Calculated properties

orthorhombic LiTiO(PO4) / r²SCAN / pressure derivative of the band gap 21.1 meV/GPa / computed band gap volume deformation potential -2.26 eV / computed hydrostatic deformation potential of the lowest direct gap (dE/d ln V) -2.24 eV / bulk modulus of elasticity 107 GPa
Cu9Ga2Al (space group P4/mmm) / r²SCAN (remark: metallic, and in good metals electrons carry most of the heat) / Pugh ratio (K/G) 3.29 / P-wave velocity V_P 5.00 km/s / sound velocity v_T (shear mode) 2.33 km/s / v_m 2.62 km/s / Debye characteristic temperature 340 K / lower limit of lattice thermal conductivity 1.0 W/(m K)